GFN1-xTB (tight binding) gives rhombohedral GeSi3 in #160 (at 1 GPa) a lowest optical phonon at the zone centre (negative if imaginary) of 77.10 cm⁻¹.
r2SCAN+D3(BJ)-ATM gives delta-gallium selenide in #186 ((0001) plane strained biaxially by +1.2%) a lowest optical phonon at the zone centre (negative if imaginary) of 11.97 cm⁻¹.
PBE+D3(BJ) predicts that 3R-MoS2 in R3m (at 6 GPa) has a lowest optical phonon at the zone centre (negative if imaginary) of 299.9 cm⁻¹.
GFN1-xTB (tight binding) predicts that SiGe in Pmm2 (+1.5% biaxial strain in the (001) plane) has a lowest optical phonon at the zone centre (negative if imaginary) of 63.24 cm⁻¹.
PET-MAD-S 1.6 (machine-learned potential) predicts that LaSc2S4Cl in P4/mmm has a lowest optical phonon at the zone centre (negative if imaginary) of 57.68 cm⁻¹.
Tersoff (force field) predicts that ZnO in F-43m (-2% biaxial strain in the (111) plane) has a lowest optical phonon at the zone centre (negative if imaginary) of 666.4 cm⁻¹.
LDA gives alpha-SnO in P4/nmm a lowest optical phonon at the zone centre (negative if imaginary) of 114.3 cm⁻¹.
PET-OMAD-S (machine-learned potential) gives GeSb2Se2Te2 in Imm2 a lowest optical phonon at the zone centre (negative if imaginary) of -77.12 cm⁻¹.